Simulation summary

r2SCAN run on monoclinic CaFe3ZnAl in No. 10 finished: mean distance between the Fe site and its first-shell neighbors = 2.723 angstrom